CdAsP (No. 24)
functional: r2SCAN+rVV10
calculated band gap: 0.83 eV

chalcopyrite MgSnAs2 (No. 122), atoms: as cut
functional: G0W0@r2SCAN
calculated band gap by G0W0: 1.49 eV

TlAsSe3 (No. 4)
functional: HSE06+D3
net moment: 0.00 μB/atom

Sc2N (P-3m1)
functional: r2SCAN
energy of formation: -1.42 eV/atom

Ni2Ga3 (P-3m1)
functional: r2SCAN
density: 7.98 g/cm³
energy above competing phases: -36 meV/atom
cohesive energy: 3.99 eV/atom
states at Fermi level: 0.26 per eV per atom

Ba3WO6 (Fm-3m)
functional: HSE06
calculated band gap: 4.12 eV

LiGa2AsSe2 (I-4m2)
functional: r2SCAN+rVV10
density: 4.62 g/cm³
energy above competing phases: 18 meV/atom
cohesive energy: 3.52 eV/atom

Cu7Ag (Pmmm), interstitial Co
functional: r2SCAN
remark: for that concentration alone, with the framework broken
binding energy of one added Co atom: -2.07 eV

Sc23GaAl40O96 (No. 21)
functional: r2SCAN
density: 3.89 g/cm³
energy above competing phases: 37 meV/atom
cohesive energy: 6.65 eV/atom

Re2Fe3Al4 (010) surface (No. 12)
functional: r2SCAN
surface energy: 2.04 J/m2

Sr2Pd4Zn5 (No. 69)
functional: r2SCAN
shear modulus: 32 GPa
Young's modulus: 85 GPa

α-diniobium carbide (No. 62)
functional: r2SCAN+rVV10
calculated band gap: 0.00 eV
expt.: NbC0.5 (alloy, orthorhombic): band gap = 0 eV (a metal, no gap)